DFT results

crystal & system & theory & remark & result \\
\hline
individual V atom on a free-standing 1H-TaS2 monolayer in which O occupies one S site of the upper S plane & - & RPBE on rev-vdW-DF2 geometries & not checked against measurements & penetration barrier from above, relative to the landing site 2.73 eV; energy barrier for penetration through the sheet from below, measured from the landing site 2.57 eV \\
Cr adatom on freestanding pristine 1H-MoS2 monolayer, biaxially stretched by 2% & - & r2SCAN+rVV10 & not checked against measurements; assumes that the spin changes freely & out-of-plane migration barrier through the layer from the landing site 2.30 eV \\
one In adatom on 2% biaxially tensile-strained free-standing monolayer 1H-MoS2 with two S vacancies, one on each face, as near as they can be & - & HSE06+rVV10 on r2SCAN+rVV10 geometries & not checked against measurements & out-of-plane migration barrier through the layer from the landing site 2.34 eV \\
one C atom on free-standing graphene with a six-atom hole (one ring) whose 6 rim atoms each carry one H & - & RPBE-D3(0) on r2SCAN+rVV10 geometries & r2SCAN+rVV10 missed the one such barrier measured; a lower site may be missing; only between two bound sites, not for getting free; leaving the opening costs more; changing places with one of the sheet's atoms may be far easier; partly strain, at r2SCAN+rVV10's lattice constant & sheet-crossing barrier Eb referenced to the landing site 1.86 eV \\
isolated Y atom on substrate-free single-layer h-BN with a 21.8° misorientation tilt boundary of pentagons and heptagons having homonuclear N-N bonds & - & RPBE on r2SCAN+rVV10 geometries & not checked against measurements; a trap on the path costs more to leave; from below, a trap on the path costs more to leave; the highest hop lies on one face, not in the crossing & penetration barrier from above, relative to the landing site 0.50 eV; energy barrier for penetration through the sheet from below, measured from the landing site 0.94 eV \\
one Ca atom on free-standing monolayer 1T-HfSe2 with two Se vacancies, one in each face and as close as they can be & - & HSE06+rVV10 on r2SCAN+rVV10 geometries & not checked against measurements; may not be converged; the empty opening is metastable; assumes that the spin changes freely & out-of-plane migration barrier through the layer from the landing site 1.61 eV \\
one Cs atom on substrate-free monolayer 1H-WSe2 with a W-centred vacancy complex that includes all six Se neighbours, three from each face & - & r2SCAN+rVV10 & not checked against measurements; the empty opening is metastable; leaving the opening costs more & out-of-plane migration barrier through the layer from the landing site 1.32 eV \\
one Mn atom on free-standing monolayer 1H-MoSe2 with two neighbouring empty Se columns & - & rev-vdW-DF2 on r2SCAN+rVV10 geometries & not checked against measurements; the path didn't fully converge; a trap on the path costs more to leave; assumes that the spin changes freely; leaving the opening costs more & out-of-plane migration barrier through the layer from the landing site 0.37 eV \\
one Cs atom on free-standing monolayer 1T-TiS2 with two S vacancies, one in each face and as close as they can be & - & rev-vdW-DF2 on r2SCAN+rVV10 geometries & not checked against measurements; the empty opening is metastable; assumes that the spin changes freely & out-of-plane migration barrier through the layer from the landing site 3.10 eV \\
single niobium adatom on suspended monolayer PtS2 (1T polytype) without defects & - & r2SCAN+rVV10 & not checked against measurements; a trap on the path costs more to leave & out-of-plane migration barrier through the layer from the landing site 2.02 eV \\
lone Si atom on freestanding monolayer h-BN hosting a 21.8° tilt boundary of 5–7 rings with homonuclear B–B bonds & relaxed defect has inequivalent sides, one taken as the top & rev-vdW-DF2 on r2SCAN+rVV10 geometries & r2SCAN+rVV10 missed the one such barrier measured; bonds of the sheet break open; the atom probably desorbs more easily than it passes; partly strain, at r2SCAN+rVV10's lattice constant & barrier to pass through the sheet from where it lands, from above 2.11 eV; penetration barrier from the landing site, approaching from below 2.01 eV \\
individual Mg atom on a free-standing 1H-MoTe2 monolayer in which O occupies one Te site of the upper Te plane & - & rev-vdW-DF2 on r2SCAN+rVV10 geometries & not checked against measurements & penetration barrier from above, relative to the landing site 3.05 eV; energy barrier for penetration through the sheet from below, measured from the landing site 2.18 eV \\
one Pb atom on free-standing graphene bearing a double vacancy with 4 rim substitutions alternating between N and O & - & r2SCAN+rVV10 & not checked against measurements & out-of-plane migration barrier through the layer from the landing site 2.80 eV \\
one Br atom on suspended 1H-WS2 monolayer with a closest-spaced top–bottom pair of S vacancies & - & r2SCAN+rVV10 & r2SCAN+rVV10 missed the one such barrier measured; bonds of the sheet break open; new bonds form within the sheet; an electronic state is unsure; the atom probably desorbs more easily than it passes & sheet-crossing barrier Eb referenced to the landing site 4.74 eV \\
one N atom on free-standing graphene with one divacancy (V2) & - & r2SCAN+rVV10 & r2SCAN+rVV10 missed the one such barrier measured; the atom falls into the opening, which then holds it; a hop in from further out wasn't calculated; leaving the opening costs more & sheet-crossing barrier Eb referenced to the landing site 0.00 eV \\
isolated Cd atom on substrate-free 1T-ZrS2 single layer with a cross-layer S vacancy pair on nearest-neighbour top and bottom sites & - & HSE06+rVV10 on r2SCAN+rVV10 geometries & not checked against measurements; the empty opening is metastable & out-of-plane migration barrier through the layer from the landing site 1.56 eV \\
individual Re atom on a free-standing 1H-WS2 monolayer in which O occupies one S site of the upper S plane & - & rev-vdW-DF2 on r2SCAN+rVV10 geometries & not checked against measurements; a trap on the path costs more to leave; from below, a trap on the path costs more to leave; assumes that the spin changes freely & penetration barrier from above, relative to the landing site 2.29 eV; energy barrier for penetration through the sheet from below, measured from the landing site 2.23 eV \\
one Sr atom on free-standing monolayer h-BN with a four-atom hole (one N and its three neighbours) whose 6 rim atoms each carry one H & - & RPBE on r2SCAN+rVV10 geometries & not checked against measurements & out-of-plane migration barrier through the layer from the landing site 1.98 eV \\
one Na atom on free-standing pristine graphene, at 2% biaxial tension & - & rev-vdW-DF2 on r2SCAN+rVV10 geometries & not checked against measurements & out-of-plane migration barrier through the layer from the landing site 12.81 eV \\
single F atom on free-standing graphene with a 5-7-7-5 (Stone-Wales) defect & - & r2SCAN+rVV10 & r2SCAN+rVV10 missed the one such barrier measured; bonds of the sheet break open; the atom probably desorbs more easily than it passes & sheet-crossing barrier Eb referenced to the landing site 5.61 eV \\
one Fe atom adsorbed on free-standing monolayer h-BN with a six-atom (one-ring) hole whose 6 rim atoms are each capped by one H & - & HSE06+rVV10 on r2SCAN+rVV10 geometries & not checked against measurements; assumes that the spin changes freely & out-of-plane migration barrier through the layer from the landing site 1.02 eV \\
one Re atom on suspended single-layer 1H-WSe2 with a vacancy cluster of one W plus three nearest-neighbour Se atoms, cut from the top face & - & r2SCAN+rVV10 & not checked against measurements; the atom falls into the opening, which then holds it; a hop in from further out wasn't calculated; leaving the opening costs more & penetration barrier from above, relative to the landing site 0.00 eV; energy barrier for penetration through the sheet from below, measured from the landing site 0.00 eV \\
isolated B atom on free-standing pristine single-layer 1H-WSe2 & - & RPBE-D3(0) on r2SCAN+rVV10 geometries & r2SCAN+rVV10 missed the one such barrier measured; bonds of the sheet break open; a lower site may be missing; the top is no saddle, but the path's highest minimum; a trap on the path costs more to leave; only between two bound sites, not for getting free; partly strain, at r2SCAN+rVV10's lattice constant & sheet-crossing barrier Eb referenced to the landing site 0.00 eV \\
lone hafnium atom on a free-standing one-layer 1H-WSe2 membrane with a small pore of two neighbouring missing Se columns & - & r2SCAN+rVV10 & not checked against measurements; leaving the opening costs more & out-of-plane migration barrier through the layer from the landing site 1.41 eV \\
one Mn adatom on freestanding perfect h-BN monolayer with the in-plane lattice expanded by 2% biaxially & - & rev-vdW-DF2 on r2SCAN+rVV10 geometries & not checked against measurements & out-of-plane migration barrier through the layer from the landing site 5.54 eV \\
one Ir atom on suspended single-layer 1H-WS2 containing one W vacancy & - & r2SCAN+rVV10 & not checked against measurements; leaving the opening costs more & out-of-plane migration barrier through the layer from the landing site 0.17 eV \\
one Y atom on free-standing monolayer 1H-MoSe2 with a vacancy of one Mo and three of its Se neighbours (cut from the upper face) & - & r2SCAN+rVV10 & not checked against measurements; assumes that the spin changes freely; leaving the opening costs more & penetration barrier from above, relative to the landing site 0.67 eV; energy barrier for penetration through the sheet from below, measured from the landing site 0.35 eV; ΔE‡ for passage through the sheet from the most stable site 0.73 eV \\
one Nb atom on free-standing graphene bearing a double vacancy with 4 rim substitutions alternating between N and O & - & r2SCAN+rVV10 & not checked against measurements; a trap on the path costs more to leave; leaving the opening costs more & out-of-plane migration barrier through the layer from the landing site 0.78 eV \\
one Br atom on free-standing monolayer h-BN with a single B vacancy whose 3 rim atoms are replaced by O & - & RPBE-D3(0) on r2SCAN+rVV10 geometries & r2SCAN+rVV10 missed the one such barrier measured; bonds of the sheet break open; the atom probably desorbs more easily than it passes; partly strain, at r2SCAN+rVV10's lattice constant & sheet-crossing barrier Eb referenced to the landing site 4.69 eV \\
1T-HfSe2 monolayer, free-standing, with one top-side Se point vacancy and one Sc atom & - & HSE06+rVV10 on r2SCAN+rVV10 geometries & not checked against measurements; may not be converged & penetration barrier from above, relative to the landing site 2.08 eV; energy barrier for penetration through the sheet from below, measured from the landing site 2.05 eV \\
single Hf atom on suspended single-layer 1H-MoTe2 with one V_Te in the top face & - & RPBE on r2SCAN+rVV10 geometries & not checked against measurements; assumes that the spin changes freely; leaving the opening costs more & penetration barrier from above, relative to the landing site 2.50 eV; energy barrier for penetration through the sheet from below, measured from the landing site 2.45 eV \\
1T-HfS2 monolayer, free-standing, with one top-side S point vacancy and one Cd atom & - & HSE06+rVV10 on r2SCAN+rVV10 geometries & not checked against measurements & penetration barrier from above, relative to the landing site 3.70 eV; energy barrier for penetration through the sheet from below, measured from the landing site 2.65 eV \\